1. ordered Hf0.5Zr0.5O2 (Pc, #7), yttrium dopant on a hafnium site (YHf), polar orthorhombic phase, Hf and Zr in alternate (001) planes, charge 0, spin 1/2, about C1 symmetry, nucleus: Zr with 7 O at 2.03 to 2.29 Å, 2.29 Å from the atom with the most spin: r2SCAN on HSE06 geometries (remark: a lower, rearranged state exists; the defect's images may have set the spin's place; the isotropic part is numerically unsure by about 3 MHz; the isotropic part lacks core polarization; in a test radical the isotropic part was over 25% off the all-electron value) isotropic component of the ⁹¹Zr hyperfine tensor 4.25 MHz
2. monoclinic ZrO2 (P21/c), F on O's site next to interstitial F, charge -1, spin 1/2, on the O site with 3 Zr at a mean 2.09 Å, about C1 symmetry, nucleus: Zr with 7 O at 2.05 to 2.21 Å, 4.08 Å from the atom with the most spin: r2SCAN on HSE06 geometries (remark: hardly checked against measurements for such a metal; much of the isotropic part may be the PAW potential's error; the isotropic part is numerically unsure by about 3 MHz; the orbital term is left out, and may be large; the isotropic part lacks core polarization; in a test radical the isotropic part was over 25% off the all-electron value) isotropic component of the ⁹¹Zr hyperfine tensor -4.57 MHz